Computed values

r2SCAN predicts that Hg3TeSe2 [Cc] has a shear modulus of 14 GPa and a Young's modulus of 37 GPa.
r²SCAN+U gives olivine MgNiSiO4 a shear modulus of 85 GPa and a Young's modulus of 214 GPa.
r2SCAN gives Cr3Ir5 [Amm2] a shear modulus of 162 GPa and a Young's modulus of 402 GPa.
r2SCAN gives Ta4Os [I4/m] a shear modulus of 93 GPa and a Young's modulus of 248 GPa.
r2SCAN predicts that Ti2MoB6 [P6/mmm] has a shear modulus of 241 GPa and a Young's modulus of 562 GPa.
r2SCAN predicts that Zr5Ir3 [P6122] has a shear modulus of 48 GPa and a Young's modulus of 130 GPa.
r2SCAN gives ordered Sn0.5Ge0.5O2 [I4_1md] a shear modulus of 107 GPa and a Young's modulus of 277 GPa.
r2SCAN predicts that MnAl3 [I4/mmm] has a shear modulus of 72 GPa and a Young's modulus of 166 GPa.